With r2SCAN meta-GGA, we obtain for Y6SnS4 in Cmcm a bare conduction-electron plasma energy Ep of 2.22 eV, a minimum Drude plasma frequency over polarization directions of 1.69 eV, a position of the lowest plasmon resonance of 15.73 eV, a Q_LSP (−ε′/ε″) at 633 nm of 0.58, a solar absorptance αs (opaque) of 45 % and a light transmittance τv of a 10 nm layer of 48 %.

With r2SCAN+rVV10, we obtain for La6Au2NS in P2_1/c a plasma frequency ωp of 1.77 eV, an rms electron group velocity at EF of 2.05 ×10⁵ m/s, a ρλ of 34.8 ×10⁻¹⁶ Ω m², a lowest Drude plasma frequency of 1.59 eV, a largest principal plasma frequency of 1.88 eV and a product of resistivity and electron mean free path along the most favourable axis of 31.0 ×10⁻¹⁶ Ω m².

Calculations on Cs2Ce3Br8 in P-1 with r2SCAN+U yield a mean atomic volume of 41.4 Å3/atom.

Calculations on TaIr2 in C2/m with r2SCAN meta-GGA yield a lightness (L*) of 79, a redness (a*) of 0.00, a b* coordinate in CIELAB colour space of -1 and a CIE 1976 a,b chroma of 1.

Calculations on CsPdP2O7 in C2 with r2SCAN meta-GGA yield an energy above the convex hull of 28 meV per atom, a cohesive energy of 4.80 eV/atom and a mass per unit volume of 3.49 g/cm³.

With r2SCAN meta-GGA, we obtain for Pd3VS4 in P-43m a DOS(EF) of 1.27 per eV per atom.

With r2SCAN meta-GGA, we obtain for MgZn2As2 in P-3m1 an electron effective mass for density of states calculations of 0.69 mₑ, a CB effective density of states at 300 K of 1.4e+19 cm⁻³, an energy separation to the next conduction band of 1.23 eV, a hole mass of 0.76 mₑ, a DOS effective mass m*_DOS (holes) of 1.4 mₑ and a Nv at 300 K of 4.2e+19 cm⁻³.

With r2SCAN meta-GGA, we obtain for Sc2CuZn in Fm-3m a shear modulus μ of 46.9 GPa, a tensile modulus of 120 GPa, a Poisson's ratio of 0.28, a mass per unit volume of 5.12 g/cm³, a modulus of hydrostatic compression of 88.9 GPa and a universal anisotropy index A^U of 0.68.

With r2SCAN meta-GGA, we obtain for CaMgAl3 in I-4m2 a mean atomic volume of 22.2 Å3/atom.

Calculations on TlLaIn2Cl6 in R3 with HSE06 hybrid DFT yield a calculated minimum direct band gap of 3.93 eV, a calculated fundamental gap including spin–orbit effects of 3.57 eV and a calculated direct band gap with SOC of 3.75 eV.

Calculations on Na2Pb(CO3)2 in R-3 with r2SCAN meta-GGA yield a mean atomic volume of 13.0 Å3/atom.

Calculations on K2Th(AsO4)2 in P2_1/c with r2SCAN meta-GGA yield an As–O nearest-neighbor distance of 1.68 Å, a Th–O nearest-neighbor distance of 2.38 Å and a K–O nearest-neighbor distance of 2.63 Å.

With r2SCAN meta-GGA, we obtain for TiNbMoRh in P4mm a maximum ρλ over the transport axes of 36.5 ×10⁻¹⁶ Ω m².

Calculations on LaCuGa6 in P4/mmm with r2SCAN meta-GGA yield a bare conduction-electron plasma energy Ep of 4.54 eV, a minimum Drude plasma frequency over polarization directions of 3.44 eV, a position of the lowest plasmon resonance of 13.96 eV, a solar absorptance αs (opaque) of 35 %, a light transmittance τv of a 10 nm layer of 17 % and a hyperbolic spectral bandwidth Δ(ħω) of 0.00 eV.

Calculations on ZnSbF5 in Cc with HSE06 hybrid DFT yield a calculated minimum direct band gap of 5.46 eV, a calculated fundamental gap including spin–orbit effects of 5.35 eV and a calculated direct band gap with SOC of 5.44 eV.

With r2SCAN meta-GGA, we obtain for CaFe2Ge3 in Cmcm a plasma frequency ωp of 1.08 eV, an rms electron group velocity at EF of 2.25 ×10⁵ m/s, a ρλ of 104 ×10⁻¹⁶ Ω m², a lowest Drude plasma frequency of 0.97 eV, a largest principal plasma frequency of 1.18 eV and a product of resistivity and electron mean free path along the most favourable axis of 93.3 ×10⁻¹⁶ Ω m².

Calculations on Y4AuC2S in P-6m2 with r2SCAN meta-GGA yield an EFG Vzz (C) of 0.49 ×10²¹ V/m², a C-site field-gradient asymmetry parameter of 0.00, an EFG Vzz (S) of 1.71 ×10²¹ V/m², a S-site field-gradient asymmetry parameter of 0.00, an absolute value of the nuclear quadrupole coupling constant of sulfur of 2.87 MHz and a frequency of the uppermost S NQR line of 1.43 MHz.

With r2SCAN+rVV10, we obtain for C5H5CuN3O5 in Pnma an EFG Vzz (Cu) of -11.9 ×10²¹ V/m², a Cu-site field-gradient asymmetry parameter of 0.06, an absolute value of the nuclear quadrupole coupling constant of copper of 63.5 MHz and a frequency of the uppermost Cu NQR line of 31.8 MHz.

Calculations on Sc2BiSb in R-3m with r2SCAN+rVV10 yield a mean atomic volume of 25.9 Å3/atom.

Calculations on Mg3Cu2Ga4 in C2/m with r2SCAN meta-GGA yield a bulk modulus B of 70 GPa.

With r2SCAN meta-GGA, we obtain for YMn4Ga4Al4 in I4/mmm a lightness (L*) of 74, a redness (a*) of 1, a b* coordinate in CIELAB colour space of -1 and a CIE 1976 a,b chroma of 2.

With r2SCAN+U, we obtain for RaCeMn2O5 in P4/mmm a lightness (L*) of 42, a redness (a*) of -2, a b* coordinate in CIELAB colour space of -5 and a CIE 1976 a,b chroma of 5.

Calculations on Ti2CrPtN in P4/mmm with r2SCAN meta-GGA yield an absolute value of the nuclear quadrupole coupling constant of chromium of 17.0 MHz, a frequency of the uppermost Cr NQR line of 8.52 MHz, an EFG Vzz (N) of 1.36 ×10²¹ V/m², a N-site field-gradient asymmetry parameter of 0.25, an absolute value of the nuclear quadrupole coupling constant of nitrogen of 0.671 MHz and a frequency of the uppermost N NQR line of 0.544 MHz.

With r2SCAN meta-GGA, we obtain for Zr6CoZn5 in Immm a maximum ρλ over the transport axes of 29.7 ×10⁻¹⁶ Ω m².

With r2SCAN+rVV10 shifted to the HSE06 gap, we obtain for Cs3HF2 in I4/mmm a n(E ⊥ c) at 589 nm of 1.64 and a refractive index nc at 589 nm of 1.63.

With r2SCAN+rVV10, we obtain for RbOs2O8 in P-1 a magnetic moment at the Os site of 0.16 μ_B.

With r2SCAN meta-GGA, we obtain for ThHg2 in P63/mmc a shear modulus μ of 38.7 GPa, a tensile modulus of 101 GPa, a Poisson's ratio of 0.31, a mass per unit volume of 13.6 g/cm³, a modulus of hydrostatic compression of 86.0 GPa and a universal anisotropy index A^U of 0.29.

With r2SCAN meta-GGA, we obtain for HfCrCo in Imma a size of the spin moment per chromium atom with spin-orbit interaction included of 2.24 μ_B.

Calculations on Ba2SrAs2 in P2_1/c with r2SCAN+rVV10 yield an EFG Vzz (Sr) of 4.80 ×10²¹ V/m², a Sr-site field-gradient asymmetry parameter of 0.53, an absolute value of the nuclear quadrupole coupling constant of strontium of 35.4 MHz and a frequency of the uppermost Sr NQR line of 5.77 MHz.

Calculations on Rb2CrO4 in Pnma with r2SCAN meta-GGA yield an electron effective mass for density of states calculations of 8.5 mₑ, a CB effective density of states at 300 K of 6.2e+20 cm⁻³, an energy separation to the next conduction band of 0.00 eV, a hole mass of 11 mₑ, a DOS effective mass m*_DOS (holes) of 9.3 mₑ and a Nv at 300 K of 7.2e+20 cm⁻³.

With r2SCAN meta-GGA, we obtain for ZrZnGe in P4/nmm an EFG Vzz (Zr) of 0.49 ×10²¹ V/m², a Zr-site field-gradient asymmetry parameter of 0.00, an absolute value of the nuclear quadrupole coupling constant of zirconium of 2.10 MHz, a frequency of the uppermost Zr NQR line of 0.630 MHz, an EFG Vzz (Zn) of -2.10 ×10²¹ V/m² and a Zn-site field-gradient asymmetry parameter of 0.00.

With r2SCAN meta-GGA, we obtain for La2Ag in I4/mmm a La–Ag nearest-neighbor distance of 3.29 Å.